Simulation summary

Crystal; Space group; Functional; Remark; Result; experiment
ThZr3N4I4; I4mm; rev-vdW-DF2; -; "mass density 6.399 g/cm^3; average nearest-neighbour interatomic distance 2.554 Å; cell parameter a 5.479 Å; c-axis length 18.49 Å; avg. distance from Th to its 4 NNs 2.322 Å; avg. distance from Zr to its 4 NNs 2.142 Å"; -
Rh2Pt4In3Sn5; Pm; r²SCAN; -; "mass density 11.00 g/cm^3; average nearest-neighbour interatomic distance 2.689 Å; c-axis length 9.905 Å; conventional unit cell angle β 104.1 deg; avg. distance from Sn to its 6 NNs 2.796 Å; avg. distance from In to its 6 NNs 2.822 Å"; -
YbAsO4; I41/amd; HSE06; -; "mass density 6.899 g/cm^3; average nearest-neighbour interatomic distance 1.781 Å; cell parameter a 6.949 Å; c-axis length 6.221 Å; avg. distance from As to its 4 NNs 1.688 Å"; a = 6.972, c = 6.244 Å (zircon)
ordered MgMo0.5W0.5N2; C2/m; r²SCAN; -; "mass density 8.243 g/cm^3; average nearest-neighbour interatomic distance 2.124 Å; cell parameter a 21.67 Å; lattice constant b 2.913 Å; c-axis length 5.045 Å; conventional unit cell angle β 103.5 deg"; -
ordered CuNiZn2Si0.5Ge0.5; P2/m; r²SCAN; -; "mass density 7.424 g/cm^3; average nearest-neighbour interatomic distance 2.409 Å; cell parameter a 5.049 Å; lattice constant b 3.926 Å; c-axis length 6.846 Å; conventional unit cell angle β 90.46 deg"; -
Mo2Mn2VCo; C2/m; r²SCAN; -; "mass density 9.143 g/cm^3; average nearest-neighbour interatomic distance 2.459 Å; cell parameter a 8.003 Å; lattice constant b 4.682 Å; c-axis length 4.738 Å; conventional unit cell angle β 122.6 deg"; -
LiLuSeS; P1; HSE06; -; "mass density 5.835 g/cm^3; average nearest-neighbour interatomic distance 2.695 Å; cell parameter a 6.706 Å; lattice constant b 6.762 Å; c-axis length 6.768 Å; avg. distance from S to its 6 NNs 2.721 Å"; -
Mg3PdAl3Sn2; P-62m; r²SCAN; -; "mass density 4.599 g/cm^3; average nearest-neighbour interatomic distance 2.681 Å; cell parameter a 7.134 Å; c-axis length 4.077 Å; avg. distance from Sn to its 9 NNs 2.963 Å"; -
InGa2AlN2P2; Pm; r²SCAN; -; "mass density 4.624 g/cm^3; average nearest-neighbour interatomic distance 2.062 Å; cell parameter a 6.261 Å; lattice constant b 3.609 Å; c-axis length 11.98 Å; conventional unit cell angle β 99.88 deg"; -
Cd4MgZnS6; P1; HSE06; -; "mass density 4.218 g/cm^3; average nearest-neighbour interatomic distance 2.441 Å; cell parameter a 7.057 Å; lattice constant b 7.061 Å; c-axis length 7.071 Å; avg. distance from Mg to its 4 NNs 2.443 Å"; -
Cs2MnCl4Br2; I4/mmm; PBEsol; -; "mass density 3.830 g/cm^3; average nearest-neighbour interatomic distance 2.601 Å; cell parameter a 7.367 Å; c-axis length 9.945 Å; avg. distance from Cs to its 12 NNs 3.639 Å"; -
NbVO5; P-1; r²SCAN; -; "mass density 4.787 g/cm^3; average nearest-neighbour interatomic distance 1.770 Å; cell parameter a 4.767 Å; lattice constant b 5.443 Å; c-axis length 6.563 Å; avg. distance from Nb to its 6 NNs 2.016 Å"; -
ordered Sr0.5Ca0.5O3; C2; HSE06; -; "mass density 3.471 g/cm^3; average nearest-neighbour interatomic distance 1.685 Å; avg. distance from Sr to its 12 NNs 2.773 Å; avg. distance from Ca to its 12 NNs 2.696 Å"; -
Mo4Rh8Co3Ni; Cm; r²SCAN; -; "mass density 11.20 g/cm^3; average nearest-neighbour interatomic distance 2.616 Å; cell parameter a 10.72 Å; lattice constant b 8.567 Å; c-axis length 5.377 Å; conventional unit cell angle β 120.0 deg"; -
Gd3YSc4O12; Pm; PBEsol; -; "mass density 6.327 g/cm^3; average nearest-neighbour interatomic distance 2.113 Å; cell parameter a 5.432 Å; lattice constant b 7.892 Å; c-axis length 5.708 Å; conventional unit cell angle β 90.01 deg"; -
KNa2YBr3Cl3; P1; HSE06; -; "mass density 2.743 g/cm^3; average nearest-neighbour interatomic distance 2.766 Å; cell parameter a 7.336 Å; lattice constant b 7.369 Å; c-axis length 7.909 Å; avg. distance from Cl to its 4 NNs 2.925 Å"; -
Cu4Ge2Te5Se; P1; r²SCAN; -; "mass density 5.971 g/cm^3; average nearest-neighbour interatomic distance 2.496 Å; cell parameter a 6.907 Å; lattice constant b 7.186 Å; c-axis length 7.212 Å; avg. distance from Se to its 4 NNs 2.414 Å"; -
ordered MnAl0.5Ga0.5Ge; Imma; r²SCAN; -; "mass density 6.503 g/cm^3; average nearest-neighbour interatomic distance 2.513 Å; cell parameter a 5.499 Å; lattice constant b 5.504 Å; c-axis length 11.88 Å; avg. distance from Ga to its 9 NNs 2.670 Å"; -
Mg2Cd2Zn2Se5S; C2; PBEsol; -; "mass density 4.621 g/cm^3; average nearest-neighbour interatomic distance 2.480 Å; cell parameter a 5.826 Å; lattice constant b 17.60 Å; c-axis length 5.826 Å; conventional unit cell angle β 90.13 deg"; -
Pt2CuIn; P4/mmm; r²SCAN; doubtful: two programs disagree under PBEsol; mass density 15.26 g/cm^3; -
Zr2TiCo3Cu6; Fmmm; r²SCAN; -; "mass density 8.427 g/cm^3; average nearest-neighbour interatomic distance 2.460 Å; cell parameter a 5.016 Å; lattice constant b 8.220 Å; c-axis length 15.07 Å; avg. distance from Zr to its 12 NNs 2.661 Å"; -
ordered Cu2Hf0.5Zr0.5Se3; Pm; r2SCAN+D3(BJ); -; "mass density 6.477 g/cm^3; average nearest-neighbour interatomic distance 2.464 Å; cell parameter a 6.963 Å; lattice constant b 3.756 Å; c-axis length 9.954 Å; conventional unit cell angle β 100.7 deg"; -
Fr2MgSe2; Ibam; HSE06; -; "mass density 5.319 g/cm^3; average nearest-neighbour interatomic distance 3.057 Å; cell parameter a 7.787 Å; lattice constant b 14.70 Å; c-axis length 6.856 Å; avg. distance from Se to its 2 NNs 2.608 Å"; -
Zn3Se2S; I-4m2; PBEsol; -; "mass density 5.015 g/cm^3; average nearest-neighbour interatomic distance 2.387 Å; avg. distance from S to its 4 NNs 2.345 Å"; -
ordered Sr0.5Ca0.5Te2; P4/nbm; HSE06; -; "mass density 5.335 g/cm^3; average nearest-neighbour interatomic distance 2.974 Å; cell parameter a 6.944 Å; c-axis length 8.238 Å; avg. distance from Sr to its 8 NNs 3.437 Å"; -
Rh5SiGe2; Pmc21; r²SCAN; -; "mass density 10.26 g/cm^3; average nearest-neighbour interatomic distance 2.404 Å; cell parameter a 3.902 Å; lattice constant b 5.450 Å; c-axis length 10.47 Å; avg. distance from Si to its 6 NNs 2.464 Å"; -
ordered Ga0.6Al0.4As0.5P0.3Sb0.2; C2; HSE06; -; "mass density 4.423 g/cm^3; average nearest-neighbour interatomic distance 2.447 Å; cell parameter a 5.706 Å; lattice constant b 28.53 Å; c-axis length 5.706 Å; conventional unit cell angle β 90.03 deg"; -
ordered MgAl1.5Ga0.5S2Se2; P1; HSE06; -; "mass density 3.179 g/cm^3; average nearest-neighbour interatomic distance 2.332 Å; cell parameter a 6.571 Å; lattice constant b 6.623 Å; c-axis length 8.001 Å; avg. distance from Ga to its 4 NNs 2.350 Å"; -
La4RuZn3; Fmmm; r²SCAN; -; "mass density 7.005 g/cm^3; average nearest-neighbour interatomic distance 3.167 Å; avg. distance from Ru to its 8 NNs 3.151 Å"; -
ordered VCoSi0.5Ge0.5; P-4m2; PBEsol; -; "mass density 6.745 g/cm^3; average nearest-neighbour interatomic distance 2.334 Å; avg. distance from Si to its 4 NNs 2.322 Å; avg. distance from Ge to its 4 NNs 2.358 Å"; -
Mg3SeTe2; Cm; HSE06; -; "mass density 3.636 g/cm^3; average nearest-neighbour interatomic distance 2.653 Å; avg. distance from Se to its 4 NNs 2.601 Å"; -
LaSmN2; P4/mmm; PBEsol; -; "mass density 7.814 g/cm^3; average nearest-neighbour interatomic distance 2.561 Å; avg. distance from Sm to its 6 NNs 2.564 Å; avg. distance from La to its 6 NNs 2.564 Å"; -